First-principles data

formula & symmetry & method & formation energy [eV atom⁻¹] & experiment \\
\hline
CrZnSi$_4$O$_{10}$ & P4/ncc, No. 130 & r2SCAN+U & -2.75 & - \\
Sc$_8$C$_3$NS$_3$ & R-3m, No. 166 & DFT-r2SCAN & -1.53 & - \\
BiAg$_2$Ca$_5$ & I4/mcm, No. 140 & DFT-r2SCAN & -0.49 & - \\
ZnNi$_3$ & I4/mmm, No. 139 & DFT-r2SCAN & -0.11 & - \\
Ga$_4$Au$_7$Y$_3$ & C2/m, No. 12 & DFT-r2SCAN & -0.68 & - \\
SbF3 & P212121 & DFT-r2SCAN & -2.48 & SbF3 (orthorhombic, Ama2): formation enthalpy = -915.5 kJ/mol (298 K) \\
Al$_8$MoW$_2$ & C2/m, No. 12 & DFT-r2SCAN & -0.26 & - \\
Ga$_3$MnZr$_3$ & C2/m, No. 12 & DFT-r2SCAN & -0.60 & - \\